Simulation summary

When SiMe2(NMe2)2 adsorbed on bare TiN(100) (coverage 0.86 per nm², intact) is calculated with r²SCAN+rVV10 (remark: this method missed its lab check), the adsorption energy (negative if bound) is -1.43 eV. When F* on Ru(0001) with 5.9 pre-adsorbed N* per nm² (in-plane cell area 1.02 nm²) is calculated with optB88-vdW//rev-vdW-DF2 (remark: the same calculation in rev-vdW-DF2 missed its lab check on clean surfaces), the adsorption energy E_ads (negative = bound) is -3.99 eV and the adsorption energy penalty vs. the clean surface (positive = weaker binding) is 0.26 eV. We ran rev-vdW-DF2//r²SCAN+rVV10 on MoO2Cl2 adsorbed on bare monoclinic HfO2(001) (coverage 0.95 per nm², intact) (remark: not checked against measurements; partly dissociated, with a bond stretched by over 18%; the surface is metastable, as it has a lower form; at best metastable, as a reacted form is lower in r2SCAN+rVV10; a bond of the surface opens) and found that its adsorption energy (negative if bound) is -3.29 eV. We ran ωB97M-V//r²SCAN+rVV10 on GaMe3 adsorbed on Si(100)-(2×1), with one Cl on each dimer atom (molecular adsorption, coverage 0.85 nm⁻²) (remark: not checked against measurements; at best metastable, as a reacted form is lower in r2SCAN+rVV10) and found that its adsorption energy (negative if bound) is -0.40 eV. When CH4 adsorbed on α-cristobalite SiO2(101) with 2.4 OSiMe3 and 2.4 OH per nm² (coverage 0.61 per nm², intact) is calculated with CCSD(T)-corrected RPA+rSE//r²SCAN+rVV10 (remark: not checked against measurements; one of several forms of this termination), the adsorption energy (negative if bound) is -0.19 eV. We ran RPBE-D3//r²SCAN+rVV10 on GaMe3 adsorbed on 4H-SiC(0001), with one OH on each top Si atom (coverage 1.02 per nm², intact) (remark: not checked against measurements; an idealized termination) and found that its adsorption energy (negative if bound) is -0.47 eV. When SiMe3F adsorbed on bare anatase TiO2(101) (molecular adsorption, coverage 0.86 nm⁻²) is calculated with rev-vdW-DF2//r²SCAN+rVV10 (remark: not checked against measurements; at best metastable, as a reacted form is lower in r2SCAN+rVV10), the adsorption energy (negative if bound) is -0.75 eV. When XeF2 adsorbate on a bare α-Al2O3(0001) slab (molecular adsorption, coverage 0.73 nm⁻²) is calculated with HSE06-D3//r²SCAN+rVV10 (remark: not checked against measurements; at best metastable, as a reacted form is lower in r2SCAN+rVV10), the adsorption energy (negative if bound) is -1.52 eV.